r²SCAN run on In4 Mg5 Pd4 (P-1), neutral Mg-on-In antisite defect, 26 atoms per supercell, pure elements as reference (remark: doubtful) finished: ΔE_f = -0.24 eV